First-principles data

klockmannite CuSe, biaxially strained by +1.5% in the (0001) plane by GGA-PBE => average DOS within approximately ±0.4 eV of the Fermi level 0.394 states/eV per atom, strain energy 4.710 meV atom⁻¹, average in-plane stress (tensile positive) 2.464 GPa
Sr2HfGeO6 (space group Fm-3m), on the lattice of Sr2HfSnO6 by DFT-LDA => calculated E$_g$ 3.08 eV